Simulation summary

r2SCAN+rVV10 predicts that NiMnF8 (space group C2/m, monoclinic) has an E_form of -2.1 eV per atom.

r2SCAN+rVV10 predicts that KLaTi2Bi2O2 (space group P4/nmm, tetragonal) has an E_form of -1.8 eV per atom.

DFT-r2SCAN gives Ni2PdGe2 (space group I4/mmm) an E_form of -0.3 eV per atom.

DFT-r2SCAN gives FePtB (space group Cmcm, orthorhombic) (spin-restricted) an E_form of -0.1 eV per atom.

r2SCAN+U gives MgFe2O3 (space group P-1) an E_form of -2.0 eV per atom.

DFT-r2SCAN gives RbTh2(AsO4)3 (space group C2/c) an E_form of -2.5 eV per atom.

r2SCAN+rVV10 gives MnTh2N3 (space group Immm) an E_form of -1.6 eV per atom.

r2SCAN+rVV10 gives Zn2ScTe4 (space group C2/m) an E_form of -0.7 eV per atom.

DFT-r2SCAN predicts that CaLa2Cu2Be4 (space group Cmmm, orthorhombic) has an E_form of 0.1 eV per atom.

r2SCAN+rVV10 predicts that Rb4Sr2ZrNbO7N (space group Pc, monoclinic) has an E_form of -2.5 eV per atom.

DFT-r2SCAN gives Sc4NiSb4 (space group P-43m, cubic) an E_form of -1.0 eV per atom.

DFT-r2SCAN predicts that Ga2S3 (space group C222, orthorhombic) has an E_form of -0.8 eV per atom. In the lab, Ga2S3 (Cc) shows a formation enthalpy of -122.8 kcal/mol (298 K).

r2SCAN+rVV10 predicts that Rb4LiCuAl2P4 (space group Pmm2) has an E_form of -0.5 eV per atom.

r2SCAN+U predicts that Mg3NiO4 (space group Cm) has an E_form of -2.4 eV per atom.

r2SCAN+rVV10 gives SrSn2As2 (space group R-3m, rhombohedral) an E_form of -0.7 eV per atom.

DFT-r2SCAN predicts that AlZr3GeSiSe3 (space group P-4m2, tetragonal) has an E_form of -1.2 eV per atom.

DFT-r2SCAN gives MnPt2Zn2Al2 (space group R-3m, rhombohedral) an E_form of -0.7 eV per atom.

DFT-r2SCAN gives Mg7Cd2O9 (space group Immm, orthorhombic) an E_form of -2.5 eV per atom.

r2SCAN+U gives Ce3(PO4)4 (space group P1) an E_form of -3.0 eV per atom.

r2SCAN+rVV10 gives ZnInAsSe3 (space group Pmn2_1, orthorhombic) an E_form of -0.4 eV per atom.

DFT-HSE06 gives SrAs2O6 (space group P63/mcm) an E_form of -1.8 eV per atom.

r2SCAN+U predicts that Ti7O9 (space group C2/m) has an E_form of -2.9 eV per atom.

DFT-r2SCAN gives Sr5Bi2O2 (space group Pbam, orthorhombic) an E_form of -2.0 eV per atom.

DFT-r2SCAN gives Cs2Na10Pt13Cu6Au4 (space group C2/m, monoclinic) an E_form of -0.3 eV per atom.

DFT-r2SCAN gives LiTa2Se4 (space group Pmma, orthorhombic) an E_form of -1.1 eV per atom.

DFT-r2SCAN predicts that NaAlSe2 (space group I4/mcm, tetragonal) has an E_form of -1.2 eV per atom.

DFT-HSE06 gives BaSr2BiI3 (space group P3_121, trigonal) an E_form of -1.7 eV per atom.

DFT-r2SCAN gives LiV2O4 (space group Fd-3m, cubic) an E_form of -2.6 eV per atom.

r2SCAN+rVV10 gives CaGe3 (space group R-3m, rhombohedral) an E_form of -0.4 eV per atom.

DFT-r2SCAN predicts that Sc2Th3N6 (space group C2/m, monoclinic) has an E_form of -1.6 eV per atom.

DFT-r2SCAN predicts that NaLiMg2Zn2Al2Te8 (space group P-4, tetragonal) has an E_form of -0.8 eV per atom.

DFT-r2SCAN predicts that Cu3In2Sn (space group P6/mmm, hexagonal) has an E_form of 0.0 eV per atom.